| formula | system | method | remark | quadrupole coupling C_Q of ¹¹⁵In [MHz] |
|---|---|---|---|---|
| a-InGaZnO4 at a low density of 4.75 g/cm³ | In atom (bonded to 5 O; 3.77 Å from the defect) at an O vacancy (charge +2; the missing O was bonded to 1 In, 1 Ga and 1 Zn; nearest metals In at 2.4 Å, Zn at 2.5 Å, Ga at 3.0 Å, Ga at 3.4 Å and Zn at 3.8 Å) | HSE06 on r2SCAN geometries | such values missed their lab check, which had only other elements; a learned potential made the glass; includes a lasting rearrangement of the glass | 354 |